Calculated properties

Q: What does r2SCAN+rVV10//rev-vdW-DF2 give for the conversion of adsorbed Ti(NH2)Br to adsorbed Ti(HBr)(NH) on the N/Ti-terminated TiN(100) surface (remark: the same calculation in rev-vdW-DF2 missed its lab check)?
A: The Ea from the adsorbed reactant is 3.48 eV.

Q: What does PBEsol give for body-centered cubic tungsten (remark: not checked against measurements)?
A: The ballistic-limit conductance per cross-sectional area, current crossing the (001) plane is 0.989 ×10¹⁵ S/m², the ballistic-limit conductance per cross-sectional area, current crossing the (110) plane is 0.910 ×10¹⁵ S/m², the ballistic-limit conductance per cross-sectional area, current crossing the (111) plane is 0.956 ×10¹⁵ S/m² and the average Sharvin conductance per unit area over all plane orientations is 0.953 ×10¹⁵ S/m².